At the one-shot HSE06 on r2SCAN+rVV10 orbitals and geometries level, an isolated slab with 6 metal-atom layers built from bulk P21/c Hf₀.₅Zr₀.₅O₂ in the (001) orientation (Hf and Zr in alternate planes, 2×1 cell, bare, doped with 1 Y for Hf and 1 interstitial H per 53 Å² cell, dopants in the second cation layer at the face with the lower vacuum level before doping) (remark: not checked against measurements; includes a move of the H to the surface) shows an E_sol relative to bixbyite Y₂O₃ and H₂O (taken up) and monoclinic HfO₂ (given off) of -0.880 eV per Y.
At the PBEsol on r2SCAN+rVV10 geometries level, a free-standing (-111) film of 6 cation layers cut from monoclinic (P21/c) ZrO2 (bare, doped with 2 Y for Zr and 1 O vacancy per 44 Å² cell, dopants in the second cation layer) (remark: not checked against measurements; includes a move of the O vacancy to the surface) shows a dissolution energy of bixbyite Y₂O₃ with displaced host cations forming monoclinic ZrO₂ of 0.155 eV per Y and a dopant-induced shift in the vacuum-level step ΔE_vac (dopant side minus far side) of -0.38 eV.